DFT results

* HfPt2Au in P4/mmm, tetragonal, (110) face, 12.2 Å thick layer: r²SCAN mean distance to the nearest neighbour 2.754 Å, distance between the film's outermost nuclei 10.16 Å, shortest distance between two atoms 2.701 Å
* TaSn in P213, (001) surface, 13.5 Å film: r²SCAN mean distance to the nearest neighbour 2.761 Å, distance between the film's outermost nuclei 12.31 Å, shortest distance between two atoms 2.680 Å
* PbTe2 in Pa-3, cubic, (001) face, 15.3 Å thick layer: r²SCAN mean distance to the nearest neighbour 2.861 Å, distance between the film's outermost nuclei 12.98 Å, shortest distance between two atoms 2.749 Å
* ilmenite-type magnesium metagermanate in R-3, rhombohedral, (10-11) face, 12.3 Å thick layer: HSE mean distance to the nearest neighbour 1.858 Å, distance between the film's outermost nuclei 11.79 Å, shortest distance between two atoms 1.724 Å
* Hf2ZnN in R-3m, rhombohedral, (11-20) face, 8.0 Å thick layer: r²SCAN mean distance to the nearest neighbour 2.310 Å, distance between the film's outermost nuclei 6.342 Å, shortest distance between two atoms 2.077 Å
* Y2AuAg3 in P4mm, tetragonal, (110) face, 10.4 Å thick layer: r²SCAN mean distance to the nearest neighbour 2.938 Å, distance between the film's outermost nuclei 8.109 Å, shortest distance between two atoms 2.889 Å
* NaLiBe2As2 in P-3m1, trigonal, (11-20) face, 9.5 Å thick layer: HSE mean distance to the nearest neighbour 2.402 Å, distance between the film's outermost nuclei 7.723 Å, shortest distance between two atoms 2.176 Å
* TaNi2Te3 in P21/m, monoclinic, free-standing 2D crystal, 1L: r2SCAN+D3(BJ) mean distance to the nearest neighbour 2.529 Å, height between the outermost atoms 3.889 Å, lattice constant a 3.671 Å, lattice constant b 10.65 Å
* RbAgHgSe2 in C2/m, (010) surface, 6.6 Å film: r²SCAN mean distance to the nearest neighbour 2.690 Å, distance between the film's outermost nuclei 4.984 Å, shortest distance between two atoms 2.472 Å
* ScBN2 in P3m1, (11-20) surface, 6.1 Å film: HSE mean distance to the nearest neighbour 1.608 Å, distance between the film's outermost nuclei 5.093 Å, shortest distance between two atoms 1.440 Å
* MgAu7Al2 in I4/mmm, tetragonal, (110) face, 8.5 Å thick layer: r²SCAN mean distance to the nearest neighbour 2.626 Å, distance between the film's outermost nuclei 6.606 Å, shortest distance between two atoms 2.554 Å
* Ti6Al2O in P-3m1, trigonal, (10-10) face, 9.9 Å thick layer: r²SCAN mean distance to the nearest neighbour 2.246 Å, distance between the film's outermost nuclei 8.495 Å, shortest distance between two atoms 2.035 Å
* LiAuS2 in C2/m, monoclinic, (100) face, 16.8 Å thick layer: HSE (remark: doubtful: two programs disagree under PBEsol) mean distance to the nearest neighbour 2.392 Å, shortest distance between two atoms 2.350 Å
* Nb2Co7 in C2/m, monoclinic, (001) face, 17.5 Å thick layer: GGA-PBEsol mean distance to the nearest neighbour 2.376 Å, distance between the film's outermost nuclei 15.71 Å, shortest distance between two atoms 2.257 Å
* Ba4Mg3 in I4/mmm, tetragonal, (101) face, 12.5 Å thick layer: GGA-PBEsol mean distance to the nearest neighbour 3.508 Å, distance between the film's outermost nuclei 12.17 Å, shortest distance between two atoms 3.139 Å
* Be2ZnSe3 in Cc, monoclinic, (010) face, 16.9 Å thick layer: HSE mean distance to the nearest neighbour 2.242 Å, distance between the film's outermost nuclei 15.32 Å, shortest distance between two atoms 2.138 Å